Calculated properties

Crystal, Symmetry, System, Theory, Remark, Result
germanium (Ge), "Fd-3m, no. 227", "Ga replacing Ge at the coherent twin interface with (111) twin plane, q = -1, with respect to the same defect in the bulk", r2SCAN (VASP), not checked against measurements, "site energy (1.2 Å from the fault's middle, in hexagonal stacking) 0.014 eV; site energy (2.1 Å from the fault's middle, in cubic stacking) 0.018 eV; site energy (4.5 Å from the fault's middle, in cubic stacking) 0.001 eV; site energy (5.3 Å from the fault's middle, in cubic stacking) 0.002 eV"
HZO (HfZrO4), "Pc, no. 7", "aluminum-vacancy pair (AlHf–VO), polar orthorhombic phase, Hf and Zr in alternate (001) planes, charge +2, spin 1/2, on the O site with 2 Hf and 2 Zr at a mean 2.19 Å, about C1 symmetry, nucleus: Al with 6 O at 1.91 to 1.96 Å, part of the defect, 1.94 Å from the atom with the most spin", HSE06, -, quadrupole coupling eQVzz/h of ²⁷Al 2.99 MHz; field-gradient asymmetry η 0.21; net spin on the atom (in its Voronoi cell) -0.009 electrons; net s spin on the atom (in its PAW sphere) -0.003 electrons; net p spin on the atom (in its PAW sphere) -0.004 electrons; net d spin on the atom (in its PAW sphere) -0.001 electrons
gallium nitride (GaN), "P63mc, no. 186", "ordered Al-for-Ga substitution (1 per 6 Ga sites), wurtzite, charge-neutral Ga5AlN6 supercell, space group P31m, uniaxial tension along [0001], other stress components relaxed", RPBE, -, true tensile stress (at 1% tensile strain) 3.14 GPa; true tensile stress (at 2.5% tensile strain) 7.81 GPa; true tensile stress (at 5% tensile strain) 15.0 GPa; true tensile stress (at 7.5% tensile strain) 21.2 GPa; true tensile stress (at 10% tensile strain) 25.7 GPa; true tensile stress (at 12.5% tensile strain) 27.5 GPa
the gas-phase dissociative electron attachment e⁻ + CF3OCH3 → CF3OCH2⁻ (rearranged) + H, -, parent molecule: methyl trifluoromethyl ether, CCSD(T)//ωB97X-D3(BJ), not checked against measurements, thermochemical threshold energy at 0 K 2.06 eV
the reaction RuCl4* → RuCl3* + Cl* on Ru(0001), -, -, r2SCAN+rVV10//rev-vdW-DF2, "the same calculation in rev-vdW-DF2 missed its lab check; may be bound too weakly, as this method favours another spin; it probably has a faster way to split; further bonds break past the saddle", activation barrier from the adsorbed reactant 0.30 eV; energy of the transition state relative to the gas-phase reactant -6.44 eV
the reaction Ti(HCl)(NH2)* → Ti(NH2)* + HCl* on N/Ti-terminated TiN(100), -, -, harmonic transition-state theory on RPBE//rev-vdW-DF2, freeing the products takes more than this barrier; a reactant or product has no intact minimum, log10 of the forward rate constant in s⁻¹ (200 °C) 8.3; log10 of the forward rate constant in s⁻¹ (300 °C) 9.1; log10 of the forward rate constant in s⁻¹ (400 °C) 9.7
bare W(110) surface, -, "one impact of a neutral 25 eV Cl atom, perpendicular incidence, nominal impact point 0.1 Å from the topmost W, incidence axis 0.10 Å from W in the top layer and 1.48 Å from W 2.1 Å below that layer, T_s = 0 K", r2SCAN molecular dynamics, "one trajectory, not a mean", "kinetic energy of the atoms that stay (at the run's end, after 312 fs) 4.84 eV; gain in potential energy (at the run's end, after 312 fs) 5.36 eV; energy carried off by the damping that stands for the surrounding solid (at the run's end, after 312 fs) 2.36 eV"
(100) 180° domain wall in tetragonal Pb0.833Sr0.167TiO3, -, one random 180-site configuration, r2SCAN+rVV10, not checked against measurements, "wall energy 132 mJ/m²; mean barrier for the wall to move one step, held flat 61 mJ/m²"
diamond cubic silicon, -, "sulfur-zinc pair (SSi–ZnSi), charge 0, atom: S with 3 Si at 2.34 Å and 1 Zn at 2.61 Å, part of the defect", HSE06 ΔSCF on r2SCAN geometries, "such values missed their lab check, which had only other elements; one k-point can split like atoms by about 0.3 eV; less sure, as charge may have moved towards the hole", core-level S 2p binding-energy shift (relative to S on Si's site at charge 0) 0.58 eV
reaction H2* + I* → HI* + H* on Si-terminated hexagonal MoSi2(10-11), -, -, optB88-vdW//rev-vdW-DF2, the same calculation in rev-vdW-DF2 missed its lab check; the surface itself rearranges; DFT didn't follow the whole path, activation barrier from the separately adsorbed reactants 1.28 eV
H interstitial in an amorphous In-Ga mixed oxide (In:Ga = 1:1 by moles of metal), -, mean value over the sites, DD-PBE0, "a learned potential made the glass; not checked against measurements; some of its traps are shallow in r2SCAN, and may ionise in a larger cell", "transition level below conduction band (+1/-1) -0.36 eV; transition level below conduction band (+1/-1, after any downhill hop at each charge) -0.36 eV"
H diffusion toward the bulk at the Si-terminated NiSi2(111) surface, -, "H coverage 2.0 atoms/nm², from the most stable subsurface site up to 2.58 Å deep to the most stable site at 2.58–5.16 Å depth, tunneling neglected", rev-vdW-DF2 + harmonic transition-state theory, not checked against measurements, log10 of the rate constant in s⁻¹ (200 °C) 7.1; log10 of the rate constant in s⁻¹ (300 °C) 8.2; log10 of the rate constant in s⁻¹ (400 °C) 9.0
OH-terminated amorphous HfO2 (6.7 OH nm⁻²), -, "reaction O-H* + HfCp(NMe2)3 → O-Hf(C5H5)(NMe2)2* + HNMe2 (HfCp(NMe2)3 = (cyclopentadienyl)tris(dimethylamido)hafnium) at a full inhibitor layer of isopropanol (bound by iPrOH + OH* → C3H7O* + H2O; 5.0 per nm²), cell footprint 1.19 nm²", HSE06-D3(BJ)//r2SCAN+rVV10, "not checked against measurements; a surface atom is drawn up, over an unknown barrier; from a constrained structure, not a true saddle; one patch of a glass that a learned potential made", "transition-state energy (relative to the separated reactants) 5.83 eV; activation barrier (from the adsorbed state) 6.63 eV; shift of the transition-state energy by the inhibitor (inhibited less uninhibited surface, each at its best site) 7.57 eV"
bare Cu(111) surface, -, "CF3C2H4SH adsorbed, cell footprint 0.88 nm²", RPBE//r2SCAN+rVV10, not checked against measurements, molecular adsorption energy (negative if bound) 0.20 eV
SrPd2Bi2 intermetallic, "P21/m, no. 11", "r2SCAN cell and atomic positions, with c > a > b", LAK + Boltzmann transport with a constant mean free path, "not checked against measurements; without dispersion, so weakly bound layers or chains may lie too far apart", "transverse orbital magnetoresistance Δρ/ρ (averaged over three axes, with field times mean free path at 100 T nm) 3.5 %; transverse orbital magnetoresistance Δρ/ρ (averaged over three axes, with field times mean free path at 1000 T nm) 68 %; longitudinal orbital magnetoresistance Δρ/ρ (averaged over three axes, with field times mean free path at 100 T nm) 1.8 %; longitudinal orbital magnetoresistance Δρ/ρ (averaged over three axes, with field times mean free path at 1000 T nm) 23 %"
formation of adsorbed atomic Zn and adsorbed N(CH3)2 from Zn(N(CH3)2)* on Mo(110), -, -, rev-vdW-DF2, this method puts whole depositions too far uphill, reaction energy (each species adsorbed separately) -0.55 eV
"bare, unpassivated NiSi(010) (space group No. 62, Pnma setting, b shortest)", -, "C atom (in CH3; bonded to 3 H, and to Si of the surface) of reacted Pt(MeCp)Me3 (split into C8H13Pt (on Si) and CH3 (on Si)), coverage 0.89 × 10¹⁴ cm⁻²", RPBE ΔSCF on r2SCAN+rVV10 geometries, "its lab check passed, but had no case like this; the thin slab distorts; the surface is metastable, as it has a lower form; other products may be lower", "core-level C 1s binding energy (from the Fermi level, calibrated to one measured line) 283.66 eV"
OH-terminated amorphous Al2O3 (7.2 OH nm⁻²), -, "reaction MoOF4 → MoOF3* + F* at a full inhibitor layer of (dimethylamino)trimethylsilane (bound by SiMe3(NMe2) + H* → SiC3H9* + C2H7N; 2.7 per nm²), cell footprint 1.11 nm²", r2SCAN+rVV10, not checked against measurements; one patch of a glass that a learned potential made; the slab has a lower form, reaction energy (from the separated reactants to the adsorbed products) -0.30 eV
non-crystalline MgSiO3, -, "reaction Si-O + H2O → Si-OH + H-O of one molecule with one Si-O bond, mean value for 3 representative bonds", rev-vdW-DF2 on r2SCAN+rVV10 geometries, the same calculation in r2SCAN+rVV10 missed its lab check on reaction energies; a learned potential made the glass; the search is unsure in glasses with a metal; at some sites the attacked bond doesn't fully break, "reaction energy (from the free gas and the empty glass, negative if favourable) 0.74 eV"
interstitial H in amorphous InGaZnO4 of low density (4.75 g/cm³), -, mean over samples, HISS, "a learned potential made the glass; the activation energy is too high, to judge by measurements", long-range migration barrier from the deepest site (charge +1) 1.71 eV
IrO2, P42/mnm, "rutile-type structure, in tension along [100], other stresses relaxed", r²SCAN, "run without spin, though a magnetic state lies lower at the highest stress", volume change (at 1% tensile strain) 0.1 %; volume change (at 2.5% tensile strain) 0.3 %; volume change (at 5% tensile strain) 0.4 %; volume change (at 7.5% tensile strain) 0.5 %; volume change (at 10% tensile strain) 0.5 %; volume change (at 12.5% tensile strain) 0.5 %
bare Rh(111), -, "surface Rh atom (bonded to 9 Rh, and to Cl and Nb of the adsorbate; 0.2 Å above the adsorbate-free surface's top heavy atom; one of 2 alike) beside intact adsorbed NbCl5, coverage 1.01 per nm²", r2SCAN ΔSCF on r2SCAN+rVV10 geometries, "its lab check passed, but had no case like this; at best metastable, as a reacted form is lower", "core-level Rh 3d5/2 binding energy (from the Fermi level, calibrated to one measured line) 307.03 eV; core-level Rh 3d5/2 binding-energy shift (relative to the substrate's own line) -0.19 eV; initial-state part of the Rh 3d5/2 shift (relative to the substrate's own line) -0.31 eV; final-state (screening) part of the Rh 3d5/2 shift (relative to the substrate's own line) 0.12 eV"
non-crystalline In-Zn oxide of metal composition In:Zn = 1:3, -, "O atom (of a hydroxyl; neighbours Zn at 1.98 Å (which has 4 O), Zn at 2.09 Å (4 O), Zn at 2.13 Å (5 O); H at 1.026 Å; 1.03 Å from the defect) at interstitial H (charge +1; as a hydroxyl; nearest metals Zn at 2.3 Å, Zn at 2.3 Å, Zn at 2.5 Å, Zn at 2.5 Å and In at 2.6 Å)", HSE06 ΔSCF on r2SCAN geometries, "a learned potential made the glass; without the cell's charged background, about 0.2 eV higher per unit of positive charge", core-level O 1s binding-energy shift (relative to its element's mean in the defect-free film) 1.01 eV
gas-phase reaction MoOF4 + Si(CH3)(OSiH3)3 → Mo(OSi(OSiH3)3)(CH3)F4, -, second reactant: a molecular model of a methyl; surface modeled: a low-k organosilicate, PW6B95-D3(BJ)//ωB97X-D3(BJ), not checked against measurements, "activation enthalpy at 298 K (from separated reactants, singlet path) 190.9 kJ/mol"